{"formula": "HfZrO4", "sg": "Pc", "case": "C on O's site next to Ta on Hf's site, an ordered alloy, in its lowest form at each charge", "xc": "hybrid DFT (HSE06)", "remark": "its two charges lie on unlike sites or axes; not checked against measurements", "transition level ε(-1/-3) measured from the VBM [eV]": 5.22, "pressure coefficient of the (-1/-3) charge transition level with respect to the valence band edge [meV/GPa]": 22, "pressure coefficient of the depth of the (-1/-3) charge transition level below the conduction band edge [meV/GPa]": -11}
{"formula": "ordered Mg0.5Zn0.5O", "sg": "Pmc2_1", "case": "Br replacing O (Br_O), an ordered alloy, on the 2a site with 2 Mg + 2 Zn neighbours at a mean 1.98 Å", "xc": "r2SCAN with HSE06 band edges + a hydrogenic model with r2SCAN's band mass", "remark": "the host's gap may be too narrow; this method missed its lab check", "transition level ε(+1/0) measured from the VBM [eV]": 3.78, "donor ionization energy (+1/0) [eV]": 0.08}
{"formula": "luzonite Ga0.75Al0.25As", "sg": "P-43m", "case": "Re replacing Ga (Re_Ga), an ordered alloy", "xc": "r2SCAN with HSE06 band edges", "remark": "spin-orbit coupling matters here, and is left out; less sure for a partly filled d or f shell; a charge may not be stable", "transition level ε(+2/+1) measured from the VBM [eV]": 0.03, "transition level ε(+2/+1) measured down from the CBM [eV]": 1.65, "acceptor ionization energy (0/-1) [eV]": 1.63, "transition level ε(0/-1) measured down from the CBM [eV]": 0.04}
{"formula": "amorphous Al2O3 with one added Mn atom", "case": "mean over cells' lowest sites", "xc": "HSE06 on r2SCAN geometries", "remark": "not checked against measurements; a learned potential made the glass", "transition level ε(+3/+2) measured from the VBM [eV]": 1.10}
{"formula": "ZnTe", "sg": "F-43m", "case": "Al on Zn's site next to Al on Zn's site, in its lowest form at each charge", "xc": "hybrid DFT (HSE06)", "remark": "the pair may not be bound; not checked against measurements", "transition level ε(+2/0) measured from the VBM [eV]": 1.75, "pressure coefficient of the (+2/0) charge transition level with respect to the valence band edge [meV/GPa]": -24, "pressure coefficient of the depth of the (+2/0) charge transition level below the conduction band edge [meV/GPa]": 134}
{"formula": "alpha-Ga2O3", "sg": "R-3c", "case": "interstitial Mn", "xc": "DD-RSH-CAM", "remark": "a lower state may be missing; less sure for a partly filled d or f shell; a charge may not be stable; an unsure finite-size correction; the carriers may be the host's own; the host's gap may be too wide; this method missed its lab check", "transition level ε(+7/+4) measured from the VBM [eV]": 0.27, "transition level ε(+7/+4) measured down from the CBM [eV]": 5.62}
{"formula": "AlN", "case": "S replacing N paired with Hf replacing Al (S_N–Hf_Al), in its lowest form at each charge", "xc": "hybrid DFT (HSE06)", "remark": "not checked against measurements", "transition level ε(+1/0) measured from the VBM [eV]": 4.60, "pressure coefficient of the (+1/0) charge transition level with respect to the valence band edge [meV/GPa]": 3, "pressure coefficient of the depth of the (+1/0) charge transition level below the conduction band edge [meV/GPa]": 40}
{"formula": "an extra Y atom in porous organosilicate glass (SiCOH) with two methyl groups to three Si", "case": "mean over cells' lowest sites", "xc": "r2SCAN+rVV10 on r2SCAN geometries", "remark": "not checked against measurements; the glass is a bond-switching model", "transition level ε(+2/+1) measured from the VBM [eV]": 1.14, "transition level ε(+1/0) measured from the VBM [eV]": 4.82}
{"formula": "oxygen interstitial (O_i) in low-density amorphous InGaZnO4, density 5.24 g/cc", "case": "at a site where it rests at charge 0 as a peroxide ion, with O bonded to Zn at 1.96 Å, Zn at 2.10 Å, In at 2.23 Å, and O bonded to Zn at 2.01 Å, In at 2.32 Å", "xc": "DFT (r2SCAN)", "remark": "a learned potential made the glass; not checked against measurements, and a related check on crystals missed; one site in one model; a lower form exists", "transition level ε(0/-2) measured from the VBM [eV]": 0.63}
{"formula": "ordered GeSe0.75S0.25", "sg": "P-1", "case": "Zn replacing Ge (Zn_Ge), an ordered alloy, on the 2i site with 1 S + 2 Se neighbours at a mean 2.53 Å", "xc": "DD-RSH-CAM", "remark": "a charge may not be stable", "transition level ε(0/-2) measured from the VBM [eV]": 1.24, "transition level ε(0/-2) measured down from the CBM [eV]": 0.17}
{"formula": "α-quartz SiO2", "sg": "P3_221", "case": "Mg replacing Si paired with F replacing O (Mg_Si–F_O), net spin 1 μB at charge +2 and 0 μB at charge +1", "xc": "HISS", "remark": "it has rearranged away from the named sites; this method missed its lab check", "transition level ε(+2/+1) measured from the VBM [eV]": 1.14, "transition level ε(+2/+1) measured down from the CBM [eV]": 7.83}
{"formula": "beta-Si3N4", "sg": "P63/m", "case": "C on N's site next to Ge on Si's site, in its lowest form at each charge", "xc": "hybrid DFT (HSE06)", "remark": "its two charges lie on unlike sites or axes; not checked against measurements", "acceptor ionization energy (0/-1) [eV]": 2.04, "pressure coefficient of the (0/-1) charge transition level with respect to the valence band edge [meV/GPa]": -2, "pressure coefficient of the depth of the (0/-1) charge transition level below the conduction band edge [meV/GPa]": 16}